Calculated properties

amorphous 1:1:2 indium-gallium-zinc oxide, In atom (bonded to 6 O at 2.06 to 2.60 Å), quenched structure 2, no defects
functional: r2SCAN with semicore states
remark: such values missed their lab check, which had only other elements; a learned potential made the glass
¹¹⁵In C_Q: -308 MHz